tetragonal Y₂CrAgC (yttrium chromium silver carbide) (P4/mmm) was studied in r2SCAN, where its magnetisation equals 0.30 T and its spin polarisation at Fermi level equals 11 %.
orthorhombic SrBiGaO₄ (strontium bismuth gallium oxide) (Cmcm) was studied in r2SCAN, where its nearest neighbours (Ga–O) equals 1.80 Å, its nearest neighbours (Bi–O) equals 2.15 Å and its nearest neighbours (Sr–O) equals 2.54 Å.
YPtCuAl2 (I4mm) was studied in r2SCAN, where its electrons per atom (filled shells, Y 4d) equals 2.0, its band centre from the Fermi level (filled shells, Y 4d) equals -2.50 eV, its electrons per atom (filled shells, Pt 5d) equals 9.1, its band centre from the Fermi level (filled shells, Pt 5d) equals -4.00 eV, its electrons per atom (filled shells, Cu 3d) equals 9.7 and its band centre from the Fermi level (filled shells, Cu 3d) equals -3.62 eV.
LaPd4Ag2 (I4/mmm) was studied in r2SCAN, where its resistivity times mean free path along worst axis equals 19.2 ×10⁻¹⁶ Ω m².